We ran r²SCAN+rVV10 on chalcopyrite cadmium silicon phosphide and found that its volumetric mass density is 3.99 g/cc, its decomposition energy (negative if stable) is -121 meV per atom and its crystal binding energy relative to isolated atoms is 3.59 eV atom⁻¹. Measurements on it find a density of 4 g/cm³ (chalcopyrite).
When CeNiZn (P-62m) is calculated with r²SCAN, the volumetric mass density is 8.12 g/cc, the decomposition energy (negative if stable) is 27 meV per atom, the crystal binding energy relative to isolated atoms is 3.73 eV atom⁻¹ and the total density of states (TDOS) at E_F is 1.06 per eV per atom.
We ran r²SCAN on Mo3Ga2C (P4132) and found that its volumetric mass density is 9.11 g/cc, its decomposition energy (negative if stable) is 107 meV per atom, its crystal binding energy relative to isolated atoms is 5.10 eV atom⁻¹ and its total density of states (TDOS) at E_F is 0.62 per eV per atom.
We ran r²SCAN on Mg2ScO2(BO3) (P2/m) and found that its volumetric mass density is 3.39 g/cc, its decomposition energy (negative if stable) is 18 meV per atom and its crystal binding energy relative to isolated atoms is 6.24 eV atom⁻¹.
When Y3Zr2Sn3 (P63/mcm) is calculated with r²SCAN, the volumetric mass density is 6.46 g/cc, the decomposition energy (negative if stable) is 9 meV per atom, the crystal binding energy relative to isolated atoms is 4.95 eV atom⁻¹ and the total density of states (TDOS) at E_F is 0.78 per eV per atom.
We ran r²SCAN on Li18Cd11Sn10S38 (P1) and found that its volumetric mass density is 3.46 g/cc, its decomposition energy (negative if stable) is 26 meV per atom and its crystal binding energy relative to isolated atoms is 3.37 eV atom⁻¹.
We ran r²SCAN+rVV10 on Sr4Bi2O (I4/mmm) and found that its volumetric mass density is 5.96 g/cc, its decomposition energy (negative if stable) is -72 meV per atom and its crystal binding energy relative to isolated atoms is 3.97 eV atom⁻¹.
We ran r²SCAN on B5C2N5 (Cm) and found that its volumetric mass density is 2.20 g/cc, its decomposition energy (negative if stable) is 59 meV per atom and its crystal binding energy relative to isolated atoms is 6.93 eV atom⁻¹.
When Cs4Ta2Ni3Zn2As7 (P1) is calculated with r²SCAN+rVV10, the volumetric mass density is 6.29 g/cc, the decomposition energy (negative if stable) is 65 meV per atom, the crystal binding energy relative to isolated atoms is 3.79 eV atom⁻¹ and the total density of states (TDOS) at E_F is 0.21 per eV per atom.
We ran HSEsol on Au7In8Se16I (Pmm2) and found that its volumetric mass density is 6.63 g/cc.
We ran r²SCAN on K3LuF6 (Ia-3) and found that its volumetric mass density is 3.45 g/cc, its decomposition energy (negative if stable) is 37 meV per atom and its crystal binding energy relative to isolated atoms is 4.75 eV atom⁻¹.
We ran r²SCAN+U on Sr6Fe4O13 (Cmmm) and found that its volumetric mass density is 5.23 g/cc and its decomposition energy (negative if stable) is 2 meV per atom.
When germanium selenide (GeSe) (Ama2) is calculated with r²SCAN+D4, the volumetric mass density is 5.18 g/cc and the decomposition energy (negative if stable) is 35 meV per atom. When GeSe (orthorhombic, Pnma) is measured, the density is 5.6 g/cm³ (298 K).
When phosphorus pentafluoride (PF5) (P63/mmc) is calculated with r²SCAN+rVV10, the volumetric mass density is 2.80 g/cc, the decomposition energy (negative if stable) is -901 meV per atom and the crystal binding energy relative to isolated atoms is 4.16 eV atom⁻¹.
We ran r²SCAN+rVV10 on CdZn4S5 (I-4) and found that its volumetric mass density is 4.36 g/cc, its decomposition energy (negative if stable) is 6 meV per atom and its crystal binding energy relative to isolated atoms is 3.26 eV atom⁻¹.
When Ba2NdN2 (Immm) is calculated with r²SCAN+rVV10, the volumetric mass density is 5.86 g/cc, the decomposition energy (negative if stable) is 243 meV per atom and the total density of states (TDOS) at E_F is 0.25 per eV per atom.
We ran r²SCAN on MnRhTe4 (P2/m) and found that its volumetric mass density is 7.26 g/cc, its decomposition energy (negative if stable) is 69 meV per atom, its crystal binding energy relative to isolated atoms is 3.33 eV atom⁻¹ and its total density of states (TDOS) at E_F is 0.59 per eV per atom.
We ran r²SCAN on V48Ga15BC16 (Pmm2) and found that its volumetric mass density is 6.46 g/cc, its decomposition energy (negative if stable) is 28 meV per atom, its crystal binding energy relative to isolated atoms is 5.42 eV atom⁻¹ and its total density of states (TDOS) at E_F is 0.55 per eV per atom.
When CaIr2Be2 (C2/m) is calculated with r²SCAN, the volumetric mass density is 10.01 g/cc, the crystal binding energy relative to isolated atoms is 5.20 eV atom⁻¹ and the total density of states (TDOS) at E_F is 0.671 per eV per atom.
We ran r²SCAN on ZnZr4Sn3Te4 (P-42m) and found that its volumetric mass density is 7.56 g/cc, its decomposition energy (negative if stable) is 17 meV per atom, its crystal binding energy relative to isolated atoms is 4.33 eV atom⁻¹ and its total density of states (TDOS) at E_F is 0.30 per eV per atom.
We ran r²SCAN on Sr29La2O32 (I4/mmm) and found that its volumetric mass density is 5.03 g/cc, its decomposition energy (negative if stable) is 25 meV per atom and its crystal binding energy relative to isolated atoms is 5.40 eV atom⁻¹.
We ran r²SCAN on polonium dioxide (PoO2) (Fm-3m) and found that its volumetric mass density is 9.87 g/cc, its decomposition energy (negative if stable) is 73 meV per atom and its crystal binding energy relative to isolated atoms is 3.63 eV atom⁻¹. Experimentally, PoO2 (Fm-3m) has a density of 8.9 g/cm³ (cubic, 298 K).
We ran r²SCAN+rVV10 on BiAlO3 (P21/c) and found that its volumetric mass density is 6.57 g/cc, its decomposition energy (negative if stable) is 85 meV per atom and its crystal binding energy relative to isolated atoms is 5.25 eV atom⁻¹. In the lab, BiAlO3 (perovskite, R3c) shows a density of 8.201 g/cm³ (from unit-cell volume).
When BaFe6Co6Sn6 (P-3) is calculated with r²SCAN, the volumetric mass density is 7.56 g/cc, the crystal binding energy relative to isolated atoms is 4.07 eV atom⁻¹ and the total density of states (TDOS) at E_F is 0.384 per eV per atom.
When Ca3Cd8 (Immm) is calculated with r²SCAN, the volumetric mass density is 6.17 g/cc, the decomposition energy (negative if stable) is 15 meV per atom, the crystal binding energy relative to isolated atoms is 1.66 eV atom⁻¹ and the total density of states (TDOS) at E_F is 0.48 per eV per atom.
When Ca2TiO3 (P63/mmc) is calculated with r²SCAN, the volumetric mass density is 4.05 g/cc and the crystal binding energy relative to isolated atoms is 5.82 eV atom⁻¹.
When Ti3C2N (P-3m1) is calculated with r²SCAN, the volumetric mass density is 5.07 g/cc, the decomposition energy (negative if stable) is 7 meV per atom, the crystal binding energy relative to isolated atoms is 7.01 eV atom⁻¹ and the total density of states (TDOS) at E_F is 0.22 per eV per atom.
We ran r²SCANh on Mg14NiSn16SiP32 (P1) and found that its volumetric mass density is 3.54 g/cc and its decomposition energy (negative if stable) is 34 meV per atom.
We ran r²SCAN on Ti2MoSi (F-43m) and found that its volumetric mass density is 6.11 g/cc, its decomposition energy (negative if stable) is 268 meV per atom, its crystal binding energy relative to isolated atoms is 5.23 eV atom⁻¹ and its total density of states (TDOS) at E_F is 0.58 per eV per atom.
We ran r²SCAN+U on Co2Sc3AlO8 (P4332) and found that its volumetric mass density is 4.28 g/cc and its decomposition energy (negative if stable) is 46 meV per atom.
When ZrNbRu2 (Fm-3m) is calculated with r²SCAN, the volumetric mass density is 9.72 g/cc, the decomposition energy (negative if stable) is 62 meV per atom, the crystal binding energy relative to isolated atoms is 6.63 eV atom⁻¹ and the total density of states (TDOS) at E_F is 0.78 per eV per atom.
When Ba2MnO3I (P4/nmm) is calculated with r²SCAN+rVV10, the volumetric mass density is 5.92 g/cc, the decomposition energy (negative if stable) is 86 meV per atom, the crystal binding energy relative to isolated atoms is 5.08 eV atom⁻¹ and the total density of states (TDOS) at E_F is 0.20 per eV per atom.